Simulation summary

* HfO2 in Pca21, interstitial H next to interstitial H, charge +1, spin 1/2, about C1 symmetry, nucleus: H with 1 O at 1.04 Å and 2 Hf at 2.30 to 2.50 Å, part of the defect and with the most spin: r2SCAN on HSE06 geometries (remark: this charge is never the stable one; the electron may be partly the host's own) isotropic ¹H hyperfine coupling a 61.7 MHz, axial ¹H hyperfine coupling b (A∥ = a + 2b) 22.0 MHz, net spin on the atom (in its Voronoi cell) 0.267 electrons
* 4H-SiC in P63mc, N on C's site next to interstitial H, 4H polytype, charge +1, spin 1/2, on the quasi-cubic site of C, about Cs symmetry, nucleus: H with 3 Si at 1.92 to 2.00 Å and 3 C at 2.06 to 2.12 Å, part of the defect and with the most spin: r2SCAN on HSE06 geometries (remark: this charge is never the stable one) isotropic ¹H hyperfine coupling a 998 MHz, axial ¹H hyperfine coupling b (A∥ = a + 2b) 2.79 MHz, net spin on the atom (in its Voronoi cell) 0.442 electrons